OFR2 run on CoAu5 (P4/mmm), +1.5% biaxial strain in the (001) plane finished: density of states N(E) averaged over approximately EF ± 0.2 eV = 0.408 states/eV per atom, spin polarization near the Fermi level = -33.96 %, largest on-site spin moment = 1.875 Bohr magnetons, strain-induced change in total energy = 2.794 meV per atom, mean biaxial stress (tension positive) = 1.782 GPa